Relaxed structures from a DFT study of Ge on La's site next to Ge on La's site in La2O3 (P-3m1)

They can include metastable forms and reference structures, such as a clean host or a free molecule. Learned potentials proposed many of the starting structures, and made any amorphous part.

A periodic cell (Ge2La46O72, charge +2), relaxed in r2SCAN:
120
Lattice="0 13.632 0 11.8057 -6.816 0 0 -6.816 -12.2535" pbc="T T T"
O 9.905 -7.366 -11.51
O 8.402 -4.753 -11.534
O 9.926 -1.113 -11.46
O 2.01 -1.116 -11.407
O 5.872 -1.083 -11.377
O 3.793 2.171 -11.399
O 7.864 2.361 -11.38
O 1.84 5.561 -11.359
O 5.931 -7.909 -11.32
O 0.029 -4.58 -11.325
O 3.97 -4.61 -11.331
La 7.96 -9.032 -10.787
La 5.986 -5.595 -10.766
La 1.966 -5.766 -10.688
Ge 9.583 -5.802 -10.702
La 0.036 -2.259 -10.656
La 3.951 -2.272 -10.708
La 7.897 -2.214 -10.693
La 9.833 1.132 -10.737
La 5.873 1.169 -10.72
La 3.91 4.482 -10.722
La 11.621 -2.437 -10.571
La 1.771 1.048 -10.574
O 11.108 -4.944 -10.445
O 9.841 -9.982 -9.39
O 8.466 -6.425 -9.415
O 6.1 -3.465 -9.389
O 7.856 0.014 -9.295
O 5.798 3.404 -9.28
O 3.892 -6.91 -9.188
O 2.002 -3.413 -9.171
O 11.782 -0.073 -9.169
O 1.878 3.257 -9.221
O 9.587 -2.953 -9.11
O 3.902 -0.023 -9.144
O 0.294 -0.369 -9.02
La 9.946 -7.889 -7.705
La 3.917 -4.592 -7.658
La 7.944 -4.416 -7.694
La 5.937 -1.071 -7.677
La 9.831 -1.072 -7.652
La 0.036 2.185 -7.657
La 3.892 2.185 -7.685
La 7.834 2.372 -7.745
La 1.92 5.623 -7.71
La 5.736 5.661 -7.692
La 0.031 9.061 -7.685
La 2.001 -1.249 -7.589
O 7.83 4.695 -7.218
O 5.947 -5.663 -7.12
O 11.781 -2.373 -7.054
O 5.922 1.182 -7.053
O 9.788 1.27 -7.124
O 9.861 -5.594 -6.984
O 4.082 -2.347 -6.994
O 3.903 4.453 -7.047
O 1.977 7.906 -7.042
O 11.796 -9.173 -6.938
O 7.837 -2.195 -6.926
O 1.972 1.041 -6.927
O 9.848 -7.867 -5.315
O 11.783 2.186 -5.269
O 7.866 2.367 -5.326
O 2.001 5.603 -5.327
O 5.756 5.755 -5.26
O 7.861 -4.498 -5.211
O 5.934 -1.045 -5.206
O 9.863 -1.035 -5.2
O 3.916 2.226 -5.2
O 3.891 -4.561 -5.134
O 0.05 2.138 -5.129
O 2.008 -1.287 -5.036
La 7.837 4.657 -4.664
La 9.807 -5.652 -4.569
La 5.921 -5.632 -4.595
La 4.102 -2.253 -4.561
La 5.946 1.224 -4.568
La 9.802 1.223 -4.596
La 0.007 4.48 -4.601
La 3.901 4.479 -4.576
La 1.894 7.824 -4.559
La 11.697 -9.151 -4.548
La 7.918 -2.215 -4.543
La 2.004 1.036 -4.509
O 9.544 3.777 -3.233
O 5.946 -3.314 -3.065
O 9.862 -3.335 -3.084
O 5.936 3.431 -3.109
O 0.251 6.361 -3.143
O 7.836 6.821 -3.082
O 4.039 0.004 -2.973
O 7.96 0.151 -3.032
O 1.982 3.394 -2.958
O 11.802 -7.058 -2.863
O 3.738 6.873 -2.864
O 1.371 9.834 -2.839
O 10.536 1.536 -1.808
La 10.023 -0.971 -1.682
La 8.067 2.36 -1.679
La 7.872 -4.458 -1.565
La 1.941 5.622 -1.56
La 9.802 5.667 -1.597
Ge 0.254 9.21 -1.551
La 1.878 -1.192 -1.466
La 5.927 -1.074 -1.531
La 3.965 2.239 -1.533
La 0.005 2.276 -1.516
La 5.886 5.68 -1.546
La 3.851 9.003 -1.487
O 9.809 -5.644 -0.928
O 3.907 -2.315 -0.934
O 7.998 -2.152 -0.894
O 1.974 1.048 -0.873
O 6.045 1.237 -0.854
O 3.966 4.491 -0.877
O 5.868 8.018 -0.922
O 11.718 -2.295 -0.793
O 7.828 4.524 -0.846
O 11.739 3.959 -0.743
O 1.436 8.161 -0.719

A periodic cell (Ge2La46O72), relaxed in r2SCAN:
120
Lattice="0 13.632 0 11.8057 -6.816 0 0 -6.816 -12.2535" pbc="T T T"
O 1.893 -1.122 -11.48
O 9.802 -1.088 -11.453
O 5.942 -7.962 -11.423
O 9.942 -8.024 -11.4
O 1.997 -7.427 -11.4
O 3.499 -4.823 -11.405
O 7.984 2.21 -11.405
O 3.944 2.312 -11.353
O 0.453 -4.8 -11.302
O 7.856 -4.574 -11.336
O 11.798 -4.543 -11.343
O 5.899 -1.123 -11.335
La 7.894 -9.114 -10.713
La 5.809 -5.703 -10.717
La 9.847 -5.727 -10.73
La 3.862 -2.289 -10.672
La 7.873 -2.274 -10.726
La 11.797 -2.205 -10.666
La 1.973 1.135 -10.74
La 5.937 1.165 -10.729
La 3.927 4.643 -10.715
La 0.091 -2.301 -10.574
La 9.907 1.079 -10.587
Ge 2.105 -5.752 -10.498
O 9.998 -10.345 -9.274
O 5.704 -3.487 -9.314
O 5.975 3.403 -9.259
O 1.949 3.61 -9.309
O 4.284 -6.99 -9.176
O 7.909 -6.863 -9.192
O 9.871 -3.357 -9.222
O 0.016 -0.066 -9.224
O 3.886 -0.03 -9.22
O 7.932 0.036 -9.211
O 1.993 -2.98 -9.146
O 11.464 -0.192 -9.099
La 9.852 -7.946 -7.662
La 7.872 -4.588 -7.687
La 3.914 -4.538 -7.72
La 11.786 -4.506 -7.67
La 5.853 -1.129 -7.674
La 7.874 2.233 -7.671
La 3.931 2.296 -7.692
La 1.96 5.722 -7.71
La 5.942 5.687 -7.688
La 0.014 9.044 -7.66
La 9.824 -1.165 -7.637
La 1.968 -1.086 -7.638
O 7.778 -2.32 -7.082
O 1.946 1.245 -7.053
O 3.937 4.547 -7.057
O 11.791 -9.135 -7.017
O 9.86 -5.667 -7.035
O 5.888 -5.64 -7.016
O 3.948 -2.29 -6.979
O 5.889 1.141 -7.049
O 9.833 1.156 -6.969
O 0.036 4.524 -6.973
O 7.922 4.476 -7.043
O 1.987 7.987 -6.976
O 9.786 -7.942 -5.282
O 7.876 -4.593 -5.265
O 3.923 2.249 -5.263
O 1.958 5.739 -5.295
O 3.944 -4.54 -5.194
O 11.794 -4.543 -5.164
O 1.985 -1.059 -5.202
O 5.853 -1.093 -5.22
O 9.839 -1.135 -5.207
O 7.859 2.248 -5.193
O 11.798 2.175 -5.174
O 6.001 5.73 -5.199
La 11.802 -9.105 -4.583
La 5.911 -5.646 -4.576
La 3.906 -2.259 -4.562
La 7.847 -2.296 -4.58
La 5.864 1.157 -4.56
La 7.896 4.519 -4.577
La 3.951 4.57 -4.61
La 1.996 7.95 -4.556
La 9.859 -5.693 -4.51
La 9.817 1.103 -4.547
La 1.944 1.198 -4.489
La 0.043 4.544 -4.529
O 11.657 -7.221 -3.162
O 2.252 3.706 -3.211
O 9.518 -3.273 -3.126
O 5.862 3.394 -3.057
O 1.957 10.284 -3.056
O 5.927 -3.382 -3.032
O 7.845 -0.03 -2.99
O 3.866 0.086 -2.998
O 9.857 3.451 -3.004
O 3.922 6.767 -3.01
O 0.018 6.615 -2.937
O 8.051 6.897 -2.925
La 7.963 -4.516 -1.568
La 9.848 -1.24 -1.571
La 5.901 -1.118 -1.556
La 1.889 -1.043 -1.604
O 1.468 1.429 -1.628
La 3.827 2.297 -1.597
La 2.004 5.638 -1.612
La 9.892 5.67 -1.599
La 7.843 2.247 -1.528
La 5.898 5.678 -1.522
La 0.002 9.099 -1.521
La 3.945 9.134 -1.534
O 10.348 -5.422 -0.924
O 3.853 -2.204 -0.887
O 9.839 1.093 -0.91
O 5.811 1.191 -0.874
O 0.028 3.973 -0.94
O 7.856 4.522 -0.897
O 1.981 7.974 -0.923
O 5.927 7.978 -0.907
O 7.865 -2.274 -0.842
Ge 0.123 2.202 -0.822
O 3.966 4.487 -0.807
O 0.078 11.363 -0.795

A periodic cell (Ge2La46O72, charge -2), relaxed in r2SCAN:
120
Lattice="0 13.632 0 11.8057 -6.816 0 0 -6.816 -12.2535" pbc="T T T"
O 9.744 -1.163 -11.461
O 5.825 -7.937 -11.36
O 9.866 -7.9 -11.379
O 1.939 -1.217 -11.382
O 5.926 -1.122 -11.366
O 3.976 2.24 -11.402
O 7.833 2.313 -11.407
O 3.872 -4.62 -11.309
O 0.01 -4.515 -11.292
O 7.824 -4.525 -11.323
O 0.001 2.186 -11.332
O 1.988 5.635 -11.292
La 7.864 -9.053 -10.715
La 5.865 -5.677 -10.678
La 9.813 -5.653 -10.67
La 3.924 -2.312 -10.698
La 7.879 -2.258 -10.704
La 1.998 1.07 -10.719
La 5.941 1.141 -10.702
La 9.829 1.134 -10.666
La 3.912 4.48 -10.662
La 11.768 -9.086 -10.649
La 11.78 -2.261 -10.623
La 1.833 -5.745 -10.51
O 11.436 -0.183 -9.523
O 9.549 -10.017 -9.293
O 2.042 2.981 -9.256
O 7.839 -6.822 -9.177
O 9.844 -3.376 -9.232
O 3.934 -0.029 -9.16
O 7.9 0.109 -9.187
O 5.881 3.45 -9.162
O 4.081 -6.79 -9.075
O 5.889 -3.388 -9.133
O 2.344 -3.253 -9.145
O 0.025 -0.174 -9.117
Ge 2.603 5.936 -7.879
La 9.855 -7.991 -7.689
La 7.927 -4.464 -7.674
La 1.973 -1.239 -7.683
La 5.924 -1.091 -7.663
La 10.001 -1.028 -7.676
La 0.086 2.289 -7.66
La 3.875 2.269 -7.7
La 7.9 2.347 -7.702
La 5.948 5.755 -7.663
La 3.968 -4.495 -7.601
Ge 11.766 2.3 -7.259
O 9.866 -5.68 -7.054
O 3.798 4.694 -7.081
O 11.699 -9.404 -7.037
O 5.974 -5.602 -6.989
O 7.936 -2.183 -7.042
O 1.99 1.053 -6.972
O 5.912 1.182 -7.028
O 10.045 1.44 -7.045
O 7.867 4.586 -6.963
O 11.702 -2.355 -6.913
O 3.999 -2.223 -6.912
O 2.729 7.254 -6.631
O 0.194 8.981 -5.353
O 3.923 2.338 -5.268
O 5.913 5.702 -5.257
O 9.895 -7.958 -5.231
O 7.933 -4.475 -5.244
O 1.921 -1.217 -5.247
O 5.936 -1.074 -5.194
O 9.85 -1.006 -5.238
O 0.027 2.219 -5.202
O 7.89 2.3 -5.248
O 3.969 -4.443 -5.136
La 9.85 -5.687 -4.591
La 5.951 -5.638 -4.561
La 11.728 -2.32 -4.585
La 7.912 -2.205 -4.584
La 5.917 1.214 -4.589
La 3.985 4.565 -4.554
La 7.881 4.573 -4.558
La 0.023 -2.332 -4.526
La 3.956 -2.217 -4.522
La 1.981 1.087 -4.549
La 9.878 1.208 -4.527
La 2.103 7.888 -4.449
O 1.937 5.574 -4.207
O 5.907 3.44 -3.17
O 9.839 -3.35 -3.135
O 7.893 0.088 -3.059
O 9.933 3.378 -3.129
O 7.89 6.839 -3.128
O 4.184 6.942 -3.051
O 5.953 -3.369 -3.04
O 0.037 -0.066 -3.034
O 3.885 0.019 -3.044
O 1.903 10.219 -3.034
O 11.561 0.196 -2.943
O 1.96 3.033 -2.886
La 7.89 -4.498 -1.557
La 1.939 5.608 -1.609
La 5.897 5.703 -1.559
La 3.984 9.07 -1.555
La 1.934 -1.168 -1.477
La 5.883 -1.131 -1.539
La 9.849 -1.062 -1.55
La 0.042 2.239 -1.514
La 3.826 2.197 -1.487
La 7.831 2.259 -1.537
La 9.846 5.687 -1.547
La 0.001 9.059 -1.497
O 3.931 4.519 -0.97
O 7.855 4.525 -0.969
O 2.011 7.884 -0.98
O 9.836 -5.67 -0.916
O 3.932 -2.291 -0.896
O 11.786 -2.281 -0.93
O 7.866 -2.217 -0.923
O 5.888 1.14 -0.887
O 5.959 7.96 -0.888
O 9.768 1.201 -0.815
O 11.786 4.535 -0.832
O 1.902 1.045 -0.715
